Compound; Space group; Case; expt.; Method; Remark; Result
Hg2Cd3S3Te2; R3m; -; -; DFT-PBEsol; -; "G_Hill 14.51 GPa; E_VRH 39.70 GPa; single-crystal elastic constant C11 73.88 GPa; single-crystal elastic constant C12 39.15 GPa; single-crystal elastic constant C13 35.67 GPa; single-crystal elastic constant C33 83.11 GPa"
Sr6SnSiNF; F-43m; -; -; DFT-PBEsol; -; "G_Hill 33.94 GPa; E_VRH 80.34 GPa; single-crystal elastic constant C11 88.61 GPa; single-crystal elastic constant C12 19.17 GPa; single-crystal elastic constant C44 33.43 GPa; polycrystalline Poisson's ratio ν (Hill average) 0.184"
BaP2HfO6; R-3m; on the lattice of BaB2HfO6; -; DFT-PBEsol; doubtful: a control may not isolate what it is meant to, or may not be quite as described; "G_Hill 36.04 GPa; E_VRH 97.59 GPa"
Hf1 O6 Sn1 Zr1; I4mm, no. 107; -; -; MACE-MPA-0 (machine-learned potential); -; "G_Hill 84.99 GPa; E_VRH 227.7 GPa; single-crystal elastic constant C11 355.9 GPa; single-crystal elastic constant C12 270.2 GPa; single-crystal elastic constant C13 81.04 GPa; single-crystal elastic constant C33 551.4 GPa"
La1 P1 Rh2; Cmmm, no. 65; -; -; MACE-MPA-0 (machine-learned potential); -; "G_Hill 52.48 GPa; E_VRH 140.2 GPa; polycrystalline Poisson's ratio ν (Hill average) 0.336; longitudinal wave velocity of the polycrystalline aggregate 5.024 km s⁻¹; polycrystalline shear wave velocity 2.496 km s⁻¹; θ_D^el 315.2 K"
Rb5AgO2Te; P4/mmm; -; -; DFT (r2SCAN); -; "G_Hill 9.66 GPa; E_VRH 25.23 GPa; single-crystal elastic constant C11 39.16 GPa; single-crystal elastic constant C12 8.57 GPa; single-crystal elastic constant C13 13.84 GPa"
Mg2 O7 Zn5; Imm2, no. 44; Imm2 ordering, 29% unlike pairs; -; MACE-MPA-0 (machine-learned potential); -; "G_Hill 43.66 GPa; E_VRH 117.5 GPa; polycrystalline Poisson's ratio ν (Hill average) 0.345; longitudinal wave velocity of the polycrystalline aggregate 6.279 km s⁻¹; polycrystalline shear wave velocity 3.055 km s⁻¹; θ_D^el 442.0 K"
Ba2 O1 S3 Sn1; Immm, no. 71; -; -; DFT (r2SCAN); -; "G_Hill 31.54 GPa; E_VRH 81.12 GPa; polycrystalline Poisson's ratio ν (Hill average) 0.286; longitudinal wave velocity of the polycrystalline aggregate 4.620 km s⁻¹; polycrystalline shear wave velocity 2.529 km s⁻¹"
Co1 Ge2 Ni3 Si2; Pm, no. 6; -; -; MACE-MPA-0 (machine-learned potential); -; "G_Hill 71.59 GPa; E_VRH 186.2 GPa; polycrystalline Poisson's ratio ν (Hill average) 0.300; longitudinal wave velocity of the polycrystalline aggregate 5.933 km s⁻¹; polycrystalline shear wave velocity 3.171 km s⁻¹; θ_D^el 451.7 K"
As3 Ge2 P1 Zn2; C2, no. 5; -; -; MACE-MPA-0 (machine-learned potential); -; "G_Hill 29.51 GPa; E_VRH 77.20 GPa; polycrystalline Poisson's ratio ν (Hill average) 0.308; longitudinal wave velocity of the polycrystalline aggregate 4.673 km s⁻¹; polycrystalline shear wave velocity 2.460 km s⁻¹; θ_D^el 289.5 K"
Co3 Ir3 W2; P-6m2, no. 187; -; -; PET-OMat-S (machine-learned potential); -; "G_Hill 161.7 GPa; E_VRH 410.7 GPa; single-crystal elastic constant C11 533.2 GPa; single-crystal elastic constant C12 183.2 GPa; single-crystal elastic constant C13 174.9 GPa; single-crystal elastic constant C33 548.9 GPa"
Fe2 Ni2 Pd3 Pt1; Pmmm, no. 47; -; -; PET-OMat-S (machine-learned potential); -; "G_Hill 73.69 GPa; E_VRH 188.5 GPa; polycrystalline Poisson's ratio ν (Hill average) 0.279; longitudinal wave velocity of the polycrystalline aggregate 4.596 km s⁻¹; polycrystalline shear wave velocity 2.544 km s⁻¹; θ_D^el 353.9 K"
F6 Hg1 Mg1 Rb2; Fm-3m, no. 225; -; -; PET-MAD-S 1.6 (machine-learned potential); -; "G_Hill 23.76 GPa; E_VRH 63.67 GPa; single-crystal elastic constant C11 104.8 GPa; single-crystal elastic constant C12 47.05 GPa; single-crystal elastic constant C44 20.86 GPa; polycrystalline Poisson's ratio ν (Hill average) 0.340"
Pt4GeS5; R-3m; -; -; PET-OMat-S (machine-learned potential); -; "G_Hill 30.50 GPa; E_VRH 83.99 GPa; single-crystal elastic constant C11 160.3 GPa; single-crystal elastic constant C12 96.36 GPa; single-crystal elastic constant C13 99.56 GPa; single-crystal elastic constant C33 122.9 GPa"
C3 Mo2 Ta4; P3m1, no. 156; using the Ta4Cr2C3 cell parameters; -; DFT-PBEsol; -; "G_Hill 182.4 GPa; E_VRH 469.5 GPa; single-crystal elastic constant C11 625.0 GPa; single-crystal elastic constant C12 212.3 GPa; single-crystal elastic constant C13 242.8 GPa; single-crystal elastic constant C33 662.3 GPa"
As6 Cd1 Ge4 Sb2 Zn3; P1, no. 1; -; -; SevenNet-0 (machine-learned potential); -; "G_Hill 10.00 GPa; E_VRH 28.07 GPa; polycrystalline Poisson's ratio ν (Hill average) 0.403; longitudinal wave velocity of the polycrystalline aggregate 3.420 km s⁻¹; polycrystalline shear wave velocity 1.379 km s⁻¹; θ_D^el 158.0 K"
Ba1 Mo1 O6 Sb1; P312, no. 149; -; -; PET-OMat-S (machine-learned potential); -; "G_Hill 31.22 GPa; E_VRH 83.38 GPa; single-crystal elastic constant C11 173.2 GPa; single-crystal elastic constant C12 107.2 GPa; single-crystal elastic constant C13 42.36 GPa; single-crystal elastic constant C33 95.85 GPa"
Ni7Cu3; C2/m; -; -; MACE-MPA-0 (machine-learned potential); -; "G_Hill 77.09 GPa; E_VRH 201.5 GPa; polycrystalline Poisson's ratio ν (Hill average) 0.307; longitudinal wave velocity of the polycrystalline aggregate 5.579 km s⁻¹; polycrystalline shear wave velocity 2.944 km s⁻¹; θ_D^el 437.6 K"
LiTaO2; P63/mmc; -; -; DFT-PBEsol; -; "G_Hill 115.4 GPa; E_VRH 283.2 GPa; single-crystal elastic constant C11 478.8 GPa; single-crystal elastic constant C12 119.3 GPa; single-crystal elastic constant C13 48.84 GPa"
Cd3 Hg5 Se4 Te4; R3m, no. 160; -; -; PET-OMat-S (machine-learned potential); -; "G_Hill 13.56 GPa; E_VRH 36.24 GPa; single-crystal elastic constant C11 59.18 GPa; single-crystal elastic constant C12 27.32 GPa; single-crystal elastic constant C13 23.77 GPa; single-crystal elastic constant C33 64.36 GPa"
BaSrIn4O8; P1; -; -; MACE-MPA-0 (machine-learned potential); -; "G_Hill 28.42 GPa; E_VRH 75.77 GPa; polycrystalline Poisson's ratio ν (Hill average) 0.333; longitudinal wave velocity of the polycrystalline aggregate 4.429 km s⁻¹; polycrystalline shear wave velocity 2.215 km s⁻¹; θ_D^el 289.8 K"
CuCo; Pmma; -; -; SevenNet-l3i5 (machine-learned potential); -; "G_Hill 59.34 GPa; E_VRH 161.7 GPa; polycrystalline Poisson's ratio ν (Hill average) 0.363; longitudinal wave velocity of the polycrystalline aggregate 5.577 km s⁻¹; polycrystalline shear wave velocity 2.588 km s⁻¹; θ_D^el 384.7 K"
Ga2 Rh2 Sn1; P-3m1, no. 164; -; -; PET-OMAD-S (machine-learned potential); -; "G_Hill 33.84 GPa; E_VRH 93.84 GPa; single-crystal elastic constant C11 198.7 GPa; single-crystal elastic constant C12 103.9 GPa; single-crystal elastic constant C13 99.64 GPa; single-crystal elastic constant C33 238.6 GPa"
Lu1 O1 Si1; R-3m, no. 166; -; -; MACE-MPA-0 (machine-learned potential); -; "G_Hill 79.80 GPa; E_VRH 200.3 GPa; single-crystal elastic constant C11 253.3 GPa; single-crystal elastic constant C12 92.41 GPa; single-crystal elastic constant C13 81.63 GPa; single-crystal elastic constant C33 214.2 GPa"
Cu2 Pd2 Sn1; C2/m, no. 12; -; -; PET-OMat-S (machine-learned potential); -; "G_Hill 30.43 GPa; E_VRH 84.92 GPa; polycrystalline Poisson's ratio ν (Hill average) 0.395; longitudinal wave velocity of the polycrystalline aggregate 4.183 km s⁻¹; polycrystalline shear wave velocity 1.740 km s⁻¹; θ_D^el 236.8 K"
Ge; -; -; shear modulus = 53.82 GPa (cubic, 298 K), Young's modulus = 131.7 GPa (298 K), C11 = 128.35 GPa (single crystal, 298 K), C12 = 48 GPa (cubic, single crystal, 298 K), C44 = 68 GPa (single crystal, 298 K, adiabatic); DFT (r2SCAN); -; "G_Hill 54.12 GPa; E_VRH 129.5 GPa; single-crystal elastic constant C11 125.4 GPa; single-crystal elastic constant C12 43.92 GPa; single-crystal elastic constant C44 65.44 GPa"
Al1 Rb1 S2; C2/c, no. 15; -; -; PET-OMat-S+D3(BJ) (machine-learned potential); -; "G_Hill 8.22 GPa; E_VRH 21.66 GPa; total-energy difference E − E_Immm -19.09 meV atom⁻¹; polycrystalline Poisson's ratio ν (Hill average) 0.317; longitudinal wave velocity of the polycrystalline aggregate 3.394 km s⁻¹; polycrystalline shear wave velocity 1.756 km s⁻¹"
Mn1 Ni2; Immm, no. 71; -; -; SevenNet-l3i5 (machine-learned potential); not the ground state; "G_Hill 63.10 GPa; E_VRH 161.6 GPa; polycrystalline Poisson's ratio ν (Hill average) 0.281; longitudinal wave velocity of the polycrystalline aggregate 4.908 km s⁻¹; polycrystalline shear wave velocity 2.711 km s⁻¹; θ_D^el 403.0 K"
Cd1 Pb3 S3 Se1; R3m, no. 160; -; -; PET-OMAD-S (machine-learned potential); -; "G_Hill 24.29 GPa; E_VRH 63.83 GPa; single-crystal elastic constant C11 81.63 GPa; single-crystal elastic constant C12 43.32 GPa; single-crystal elastic constant C13 44.70 GPa; single-crystal elastic constant C33 86.76 GPa"
As1 Au1 K1 Rb1; P2_1/m, no. 11; -; -; PET-OMat-S (machine-learned potential); -; "G_Hill 7.76 GPa; E_VRH 20.32 GPa; polycrystalline Poisson's ratio ν (Hill average) 0.309; longitudinal wave velocity of the polycrystalline aggregate 2.368 km s⁻¹; polycrystalline shear wave velocity 1.245 km s⁻¹; θ_D^el 129.4 K"
Cu2Pt; P-3m1; -; -; PET-OMat-S (machine-learned potential); -; "G_Hill 70.01 GPa; E_VRH 185.4 GPa; single-crystal elastic constant C11 305.3 GPa; single-crystal elastic constant C12 125.9 GPa; single-crystal elastic constant C13 109.4 GPa; single-crystal elastic constant C33 282.8 GPa"
Cs2RuCl5Br; I4mm; -; -; PET-OMat-S (machine-learned potential); -; "G_Hill 5.33 GPa; E_VRH 13.47 GPa; single-crystal elastic constant C11 17.68 GPa; single-crystal elastic constant C12 5.33 GPa; single-crystal elastic constant C13 6.63 GPa; single-crystal elastic constant C33 13.20 GPa"